DFT results

- PtTa2S4Se2 (C2/m), sheet, 1 layer: rVV10 workfunction 5.3 eV
- 6H-BTO: DD-RSH-CAM calculated largest gap near EF 4.380 eV, calculated occupied-unoccupied gap 4.380 eV [experimental value: BaTiO3 (tetragonal, P4mm): band gap = 3.2 eV (approximate)]
- K2N2F (C2/m, no. 12): GGA-PBEsol compression modulus 27 GPa
- triiron aluminide (Fm-3m, no. 225): r2SCAN+rVV10 DOS near EF (about ±0.4 eV) 0.758 states/eV per atom, spin polarization around the Fermi energy -54.80 %, largest on-site spin moment 2.626 μ_B [experimental value: ordered moment = 1.46 μB (D03, for Fe, 298 K, A site, neutron diffraction)]
- MgMnCu2S4(100) slab (I-42m, no. 121), d_slab = 8.0 Å: r2SCAN meta-GGA largest on-site spin moment 4.158 μ_B
- H6NC2OCl (P21/m, no. 11), Si on the N site, 1 out of 4: GGA-PBEsol (remark: doubtful: it includes the strain energy of another functional's geometry) substitution energy 3.5 eV
- rock-salt ScSe (Fm-3m), Ti substituting for Sc, 1 in 16: GGA-PBEsol (remark: doubtful) M_tot per cell 0.583 μ_B, largest on-site spin moment 0.664 μ_B
- SrPt4P6 (C2/c): optB88-vdW (remark: doubtful: it includes the strain energy of another functional's geometry) formation energy from the elements -0.8 eV per atom
- Cd5ZnSe5Te (P1, no. 1), Cl on the Se site (site 2 of 5), 1 out of 10: HSE06 hybrid DFT (remark: doubtful: it includes the strain energy of another functional's geometry) substitution energy 1.0 eV
- Mg2AgInS4 (Cm, no. 8): PET-OMat-S (machine-learned potential) formation energy from the elements -0.9 eV per atom
- Ag4Cu, slab model of the (001) surface, film thickness ca. 11 Å, Miller indices {103} in the underlying tetragonal lattice, Au substitution at the outermost Ag positions: GGA-PBEsol calculated E_gap 0.0 eV
- Hf5Se9Te (P3m1): optB88-vdW DOS near EF (about ±0.4 eV) 0.177 states/eV per atom